First-principles data

- Mg2Ca6CN [P4/mmm], (1+1) SL: TASK calculated band gap 0.00 eV
- InPdCoTi [P4/nmm]: PET-OMat-S (machine-learned potential) volume 15.4 Å³ per atom
- KRbEu2O4 [P2/m], 1 + 1 superlattice: MACE-MPA-0 (machine-learned potential) shear modulus (Hill average) 39.00 GPa, Young's modulus (Hill average) 97.65 GPa, Poisson's ratio (Hill average) 0.252, longitudinal speed of sound in a polycrystal 4.546 km/s, transverse speed of sound in a polycrystal 2.618 km/s, elastic Debye temperature 330.5 K
- ordered Hf2In0.5Ga0.5 [C2/m]: PBEsol density of states within about 0.4 eV of the Fermi level 0.531 states/eV per atom
- ordered InSe0.5S0.5, sheet: rev-vdW-DF2 (remark: doubtful) electron affinity 4.68 eV
- SnInCu6 [P-6m2], (1+1) SL: SevenNet-0 (machine-learned potential) volume 14.4 Å³ per atom
- Al2NiLu [Cmcm]: PBEsol volume 16.5 Å³ per atom
- Cu2NaKTe2 [P-3m1]: PBEsol calculated band gap 0.65 eV